We ran r2SCAN+rVV10//rev-vdW-DF2 on adsorbed MoI2 on Mo(110) with preadsorbed O at 6.2 atoms/nm² (1.12 nm² cell) (remark: the same calculation in rev-vdW-DF2 missed its lab check on clean surfaces; the layer rearranges into a higher form than its reference, and a lower one may exist) and found that its formation energy (against Mo(s), HI(g) and H2(g)) is -3.10 eV. When Ru(PF2)2(PF3)2 adsorbed on the Ru(0001) surface is calculated with optB88-vdW//rev-vdW-DF2 (remark: the same calculation in rev-vdW-DF2 missed its lab check), the formation energy (against Ru(s), HF(g), PH3(g) and H2(g)) is -11.03 eV. We ran HISS on interstitial Cl in amorphous InGaZnO4 of low density (5.24 g/cm³) (at a site where it rests at charge -1 as a chloride ion, with Cl bonded to Zn at 2.37 Å, Zn at 2.53 Å, Fermi level at the conduction band minimum, against ½Cl2) (remark: a learned potential made the glass; not checked against measurements; one site in one model) and found that its formation energy (charge -1) is -2.50 eV.